Simulation summary

| crystal | symmetry | case | functional | result |
|---|---|---|---|---|
| Ag2NiO2 | R-3m | N substituting for O, 12.5% N | PBEsol+DMFT | largest lasting magnetic moment of any d shell in the paramagnetic regime 1.606 Bohr magnetons; maximum equal-time d-shell moment 1.737 Bohr magnetons |
| TaVCrCo intermetallic | I4/mmm | - | PBEsol+DMFT | largest lasting magnetic moment of any d shell in the paramagnetic regime 0.467 Bohr magnetons; maximum equal-time d-shell moment 1.897 Bohr magnetons; mass enhancement m*/m 1.498 |
| Hf2MoO6 | P-1 | - | PBEsol+DMFT | largest lasting magnetic moment of any d shell in the paramagnetic regime 1.752 Bohr magnetons; maximum equal-time d-shell moment 2.167 Bohr magnetons |
| Hf$_{2}$Ni$_{12}$P$_{7}$ (hafnium nickel phosphide) | P$\bar{6}$ | W dopant on a Hf site (18-fold site), site fraction 1/4 | PBEsol+DMFT | largest lasting magnetic moment of any d shell in the paramagnetic regime 0.038 Bohr magnetons; maximum equal-time d-shell moment 0.998 Bohr magnetons |
| V$_{7}$Ge (vanadium germanide) | Pm$\bar{3}$ | In dopant on a Ge site, site fraction 1/4 | PBEsol+DMFT | largest lasting magnetic moment of any d shell in the paramagnetic regime 0.211 Bohr magnetons; maximum equal-time d-shell moment 1.909 Bohr magnetons |
| ZrPd2Ag | P4/mmm | - | PBEsol+DMFT | largest lasting magnetic moment of any d shell in the paramagnetic regime 0.008 Bohr magnetons; maximum equal-time d-shell moment 0.749 Bohr magnetons; mass enhancement m*/m 1.008 |
| NiAg$_{8}$ intermetallic | I4/mmm | neutral interstitial O, periodic cell with 27 atoms | PBEsol+DMFT | largest lasting magnetic moment of any d shell in the paramagnetic regime 0.537 Bohr magnetons; maximum equal-time d-shell moment 1.040 Bohr magnetons |
| MnAlSi (manganese aluminum silicide) | Pnma | - | PBEsol+DMFT | largest lasting magnetic moment of any d shell in the paramagnetic regime 0.000 Bohr magnetons; maximum equal-time d-shell moment 1.728 Bohr magnetons |